DFT results

r2SCAN predicts that Si_Ga-Va_O in InGaZnO4 (indium gallium zinc oxide) (space group #10) (host with row-type Ga–Zn order, defect in charge state +1 on the O site (neighbors: 2 Ga at 1.88–2.15 Å, 2 Zn at 1.97 Å)) (remark: the vacancy's electrons may be shared out unevenly) has a Bader charge of O (one atom 3.3 Å from the defect's centre) of -1.29 e, a Bader charge of Ga (mean over 2 atoms 3.4 Å from the defect's centre) of 1.93 e, a Bader charge of O (mean over 3 atoms 3.4 Å from the defect's centre) of -1.29 e and a Bader charge of O (mean over 3 atoms 4.1 Å from the defect's centre) of -1.29 e.
r2SCAN on r2SCAN+rVV10 geometries gives an O atom (in C3H8AlO2; bonded to C and Al; accepting an H bond from O) of the adsorbed product of the step O-AlMe(OiPr)* + H2O → O-Al(OH)(OiPr)* + CH4 (earlier: AlMe2(OiPr) monomer binds at O-H and loses Me as CH4) on hydroxylated α-Al2O3(0001), with 15.3 bridging OH per nm² (coverage 0.73 per nm²) (remark: the product may have lower forms) a Bader charge of O (ground state) of -1.37 e, a Bader charge of O (with the core hole, counting its charge) of -0.78 e and an adsorbate's gain of Bader electrons with the core hole (which overstates the charge transfer) of 0.13.
r2SCAN on r2SCAN+rVV10 geometries gives a surface O atom (bonded to Si, and to Hf of the adsorbate; 0.4 Å below the adsorbate-free surface's top heavy atom) beside the adsorbed product of the step O-Hf(OiPr)3* + H2O → O-Hf(OH)(OiPr)2* + iPrOH (earlier: Hf(OiPr)4 monomer binds at O-H and loses OiPr as iPrOH) on (101)-oriented α-cristobalite SiO2 with a single-silanol surface concentration of 4.9 × 10¹⁴ cm⁻² (surface concentration Γ = 0.61 nm⁻²) (remark: the product may have lower forms) a Bader charge of O (ground state) of -1.45 e and a Bader charge of O (with the core hole, counting its charge) of -0.83 e.
r2SCAN on r2SCAN+rVV10 geometries predicts that an O atom (bonded to Ru; one of 3 alike) of intact adsorbed RuO4 on fluorinated monoclinic HfO2(-111), with 18.3 F per nm² (coverage 0.76 per nm²) (remark: the surface is metastable, as it has a lower form; a bond of the surface opens; less sure, as electrons probably drifted into a level that the hole pulls down) has a Bader charge of O (with the core hole, counting its charge) of -0.33 e and an adsorbate's gain of Bader electrons with the core hole (which overstates the charge transfer) of 0.32.